Simulation summary

Formula, Symmetry, System, Functional, Remark, Result
amorphous SiO2 surface with OH at an areal density of 4.1 nm⁻², -, "surface O atom (bonded to Si, and to Si of the adsorbate; 0.6 Å below the adsorbate-free surface's top heavy atom; one of 3 alike) beside the adsorbed product of the step O-H* + (O)2SiHCl* → (O)3SiH* + HCl (earlier: SiHCl3 binds at O-H and loses Cl as HCl, then the grafted group loses Cl as HCl to another O-H), coverage 0.69 per nm²", r2SCAN ΔSCF on r2SCAN+rVV10 geometries, "its lab check passed, but had no case like this; one small patch, and a learned potential made the glass; the surface is metastable, as it has a lower form; the product may have lower forms", "O 1s binding energy (referenced to the vacuum level of the adsorbate-free surface, calibrated to one measured line) 538.32 eV; O 1s binding energy shift relative to the substrate peak 0.12 eV; initial-state contribution to the substrate-referenced oxygen 1s binding-energy shift 0.02 eV; O 1s final-state shift vs. the substrate line 0.10 eV"
Mo self-diffusion along the coincidence interface of Mo(110) with Si-terminated 3C-SiC(111), -, "matched at 6:5 surface cells, rotated by 19.5°, SiC strained by 2.3% and 0.2%", RPBE, the same calculation in r2SCAN missed its lab check; an idealized interface, V_Mo migration barrier along [-111] 1.45 eV; V_Mo migration barrier along [1-12] 1.87 eV; migration energy of the Mo self-interstitial atom (SIA) in the [-111] direction 0.42 eV; migration energy of the Mo self-interstitial atom (SIA) in the [1-12] direction 0.54 eV
pristine anatase TiO2(101), -, "reaction Ti(OCH3)3* + CH3OH(g) → Ti(OCH3)4* + H* (on O) at a top Ti atom (originally bonded to 5 O), 1.55 nm² cell", ωB97M-V//r2SCAN+rVV10, not checked against measurements; a state may be metastable, ΔE of ligand uptake -0.59 eV
the aqueous cleavage of the Si-O bond of Si(OH)3-OSiH3 (a cluster model of SiO2) by acid hydrolysis with H3O⁺, -, "3 further explicit waters, etchant at 1 mol/L, associative path", DLPNO-CCSD(T)/CBS//B3LYP-D4 plus ωB97M-V/SMD solvation, "this method missed its lab check; the change with temperature is unreliable; probably too high, as the hydronium must stay beside the bond", base-10 logarithm of the per-bond Eyring rate in s⁻¹ at 80 °C and an etchant concentration of 1 mol L⁻¹ -2.4; base-10 logarithm of the per-bond Eyring rate in s⁻¹ at 160 °C and an etchant concentration of 1 mol L⁻¹ -1.5
single Cu adatom on Ga-substituted Ta(110) (Ga in 1/4 of the top layer), -, -, r2SCAN+rVV10, the added element's arrangement is assumed, energy change on exchange with a top-layer atom 0.085 eV
elemental ruthenium (Ru), P63/mmc, "Ta_Ru at an edge ⟨a⟩ dislocation with a prismatic glide plane, Burgers vector 1/3⟨11-20⟩, line along [0001], glide plane (1-100), one defect per 8.5 Å of line", DFT (PBEsol), -, nearest-neighbor distance of Ta at the dislocation core 2.66 Å; q_Löwdin(Ta) at the dislocation core 0.22 e; lowest-energy site to core center distance 1.7 Å; percentage excess in Voronoi volume at its preferred site in the pristine core 21.2 %
"NiSi(010) (clean surface, Pnma indexing, b = shortest axis)", -, "surface Si atom (bonded to H, 4 Ni and Si; 0.1 Å above the adsorbate-free surface's top heavy atom) beside reacted HBr (split into Br (on Si) and H (on Si)), coverage 0.89 per nm²", r2SCAN on r2SCAN+rVV10 geometries, "the thin slab distorts; the surface is metastable, as it has a lower form; other products may be lower", "Q_Bader of Si (ground state) 0.86 e; Si Bader charge (core-hole state, incl. hole charge) -0.06 e"
NHNH* → NHN* + H* on Ir(211), -, -, harmonic transition-state theory on optB88-vdW//rev-vdW-DF2, the same calculation in rev-vdW-DF2 missed its lab check on barriers, "log10 of the forward rate constant in s⁻¹ at 200 °C 2.0; log10 of the forward rate constant in s⁻¹ at 300 °C 4.0; log10 of the forward rate constant in s⁻¹ at 400 °C 5.4; log₁₀(k_−1/s⁻¹), reverse step, per site with θ = 1 for each reacting adsorbate, T = 300 °C 1.7; base-10 logarithm of the reactive sticking coefficient at 300 °C 0.0"
reaction (Cp)* → CHCHCHCHCH* on Rh(111) precovered with 3.0 I per nm², -, 1.01 nm² cell, harmonic transition-state theory on optB88-vdW//rev-vdW-DF2, the same calculation in rev-vdW-DF2 missed its lab check on clean surfaces' barriers, log10 of the forward rate constant in s⁻¹ at 200 °C -0.4; log10 of the forward rate constant in s⁻¹ at 300 °C 2.0; log10 of the forward rate constant in s⁻¹ at 400 °C 3.7; log10 of the reverse rate coefficient in s⁻¹ at 300 °C 6.7
reaction Cu(cyclo[CCH2CH2CHCHCH2CH2CH])(hfac)* → Cu(hfac)* + cyclo[CCH2CH2CHCHCH2CH2CH]* on Al-terminated θ-CuAl2(001), -, hfac: hexafluoroacetylacetonate, r2SCAN+rVV10//rev-vdW-DF2, this method puts whole depositions too far uphill; the surface itself rearranges, "reaction energy E_rxn, non-interacting separate adsorbates -0.46 eV"
gas-phase reaction SiH3N(C(CH3)(NCH3))(CH3) → SiHN(C(CH3)(NCH3))(CH3) + H2, -, -, rev-vdW-DF2//PBE0-D3(BJ), the same calculation in ωB97M-V missed its lab check on main-group barriers, activation enthalpy at 298 K (one step) 200.1 kJ mol⁻¹
Hf3P (hafnium phosphide), P42/n, -, rev-vdW-DF2, not checked against measurements, "ΔHf(298 K) from Hf(s) and P(s, black), harmonic approximation -0.807 eV/atom"
single gas-phase pair of neutral B and Nb atoms, -, "lowest electronic state found, relative to the separate atoms", scalar-relativistic ωB97M-V, not checked against measurements, interatomic potential at 0.4 Å 856.6 eV; interatomic potential at 0.45 Å 619.1 eV; interatomic potential at 0.5 Å 458.6 eV; interatomic potential at 0.6 Å 266.5 eV; interatomic potential at 0.7 Å 160.2 eV; interatomic potential at 0.8 Å 95.89 eV
N2H4* + F* → NH2NH* + HF* on the Mo/N-terminated β-Mo2N(001) surface, -, -, optB88-vdW//rev-vdW-DF2, the same calculation in rev-vdW-DF2 missed its lab check; a lower minimum lies just before the saddle, reaction barrier referenced to the separately adsorbed reactants 1.07 eV
wurtzite AlN, P63mc, "vacancy of N, net spin 0 μB at charge +3 and 1 μB at charge +2", hybrid DFT (HSE06), -, (3+/2+) level relative to the valence band maximum 0.83 eV; (3+/2+) level's depth below the conduction band minimum 4.76 eV
the reaction Al(CH3)ClF* → AlClF* + CH3* on Al/Rh-terminated RhAl(110), -, -, r2SCAN+rVV10//rev-vdW-DF2, the same calculation in rev-vdW-DF2 missed its lab check, transition-state energy relative to the adsorbed reactant 0.25 eV; transition-state energy referenced to the vapor-phase reactant -1.90 eV
transition state of the first step of aqueous silicon–nitrogen bond cleavage by H3PO4 in the silicon nitride model compound SiF3–N(SiH3)2, -, "3 further explicit waters, etchant at 1 mol/L, associative path; at this point: Si-O forms", ωB97M-V/SMD//B3LYP-D4, -, Si-N Wiberg bond order (bond to the leaving group) 0.81; intrinsic atomic orbital partial charge on the central silicon atom 2.02 e; IAO-derived partial atomic charge on the N being displaced -1.35 e; Wiberg bond index of the forming Si–O bond 0.14
a-InGaZnO4 at a low density of 5.53 g/cm³, -, "O atom (neighbours Ga at 1.86 Å (which has 4 O), Zn at 2.01 Å (3 O), Zn at 2.04 Å (4 O), In at 2.56 Å (6 O); 2.45 Å from the defect) at an O vacancy (charge +2; the missing O was bonded to 2 Ga and 2 Zn; nearest metals Zn at 2.1 Å, Ga at 2.3 Å, Ga at 2.4 Å, Zn at 2.4 Å and Ga at 2.9 Å)", HSE06 ΔSCF on r2SCAN geometries, "not checked against measurements; a learned potential made the glass; without the cell's charged background, about 0.2 eV higher per unit of positive charge", O 1s core-level shift (CLS) from the mean O binding energy in the pristine film 0.03 eV
isolated Cr⁰–Cr⁰ atom pair, -, "lowest electronic state found, head-on collision, by centre-of-mass energy", scalar-relativistic r2SCAN, not checked against measurements, closest-approach distance at 1000 eV 0.507 Å; closest-approach distance at 3000 eV 0.3416 Å
Cl adatom defect in free-standing monolayer MoSe2 (2H phase), -, -, r2SCAN+rVV10, such values missed their lab check, "(+/0) level relative to the valence band maximum 0.00 eV; (+/0) level's depth below the conduction band minimum 1.57 eV; Fermi-level position of the +1/0 charge-state transition, with the vacuum level as zero -5.58 eV; (0/-) level relative to the valence band maximum 0.74 eV; (0/-) level's depth below the conduction band minimum 0.83 eV; Fermi-level position of the 0/-1 charge-state transition, with the vacuum level as zero -4.84 eV"
CH2OH on Cp-precovered Mo(110) (2.3 Cp/nm²), -, 1.75 nm² cell, rev-vdW-DF2, this method missed its lab check on clean surfaces, "formation energy referenced to gas-phase CH4, H2O and H2 0.63 eV"
monoclinic HfO2, P21/c, "S migration by the vacancy mechanism, path: the lowest for long-range travel within one plane, on O's site, paired with a vacancy of O, charge 0", hybrid DFT (HSE06), not checked against measurements, E_mig 3.11 eV
reaction GeFBr3(g) + e⁻ → GeFBr2(g) + Br⁻(g), -, -, B2GP-PLYP-D3(BJ)//ωB97X-D3(BJ), not checked against measurements, thermochemical reaction threshold ΔE(0 K) -0.06 eV
TaN, P-6m2, Cu on Ta's site, DFT (r2SCAN), -, Bader charge on Cu 0.48 e; μ(Cu) 0.0 μ_B; defect relaxation volume -1.8 Å^3; minimum Cu-N distance 2.32 Å; minimum Cu-Ta distance 2.81 Å